| Crystal | Symmetry | System | Functional | Remark | Specific surface energy [J/m^2] |
|---|---|---|---|---|---|
| RhBiSe | P213 | (001) surface, 12.6 Å film | optB86b-vdW | doubtful: it includes the strain energy of another functional's geometry | 1.03 |
| IrAu2Zn5 | I4/mmm, tetragonal | (100)-oriented surface, t_film = 8.0 Å | HSE06 | doubtful: it includes the strain energy of another functional's geometry | 1.11 |
| TaPt2Ni | Pmmn, orthorhombic | (100)-oriented surface, t_film = 4.4 Å | r2SCAN | - | 2.16 |
| MgSc2Ni | P4/mmm, tetragonal | (110)-oriented surface, t_film = 4.5 Å | PET-OMat-S (machine-learned potential) | - | 1.00 |
| Au4CuGa | Cmmm | (010) surface, 10.9 Å film | r²SCAN+D3(BJ)-ATM | - | 1.09 |
| HfTiMoNi | F-43m, cubic | (110)-oriented surface, t_film = 8.8 Å | PBEsol | - | 2.35 |
| Zr2Al3 | P4/m, tetragonal | (110)-oriented surface, t_film = 4.7 Å | HSE06 | doubtful: it includes the strain energy of another functional's geometry | 2.15 |
| Pd4P | I41/a | (001) surface, 8.3 Å film | mBEEF | doubtful: it includes the strain energy of another functional's geometry | 1.33 |
| TiMnSb | P4/nmm, tetragonal | (001)-oriented surface, t_film = 6.0 Å | PET-OMat-S (machine-learned potential) | - | 0.39 |
| MnFe2PdNi2 | P4/mmm, tetragonal | (110)-oriented surface, t_film = 7.4 Å | r²SCAN+rVV10 | - | 2.32 |
| Ba2AuCu | R3m | (11-20) surface, 9.1 Å film | r2SCAN | - | 0.53 |
| LiCaSn | P-6m2, hexagonal | (11-20)-oriented surface, t_film = 4.9 Å | HSE06 | doubtful: it includes the strain energy of another functional's geometry | 0.71 |